DFT results

We ran hybrid DFT (HSE06) on SnNa₂Te₃ in Cmc2₁ and found that its computed direct band gap is 1.777 eV.

We ran DFT (r2SCAN) on AuNa₂Rb₂Br₂Cl in P2/m (remark: doubtful) and found that its hole conductivity effective mass (directional harmonic mean) is 1.101 m_e.